Computed values

tetragonal HgCd4SeTe4 [I-4, no. 82], -1.2% uniaxial strain along [110] by HSE06 hybrid DFT -> theoretical Eg 1.11 eV
BC8 elemental silicon, -1% biaxial strain in the (111) plane by r2SCAN meta-GGA -> theoretical Eg 0.00 eV; vs experimental value: unstrained Si (BC8, Ia-3): band gap 0.03 eV (direct)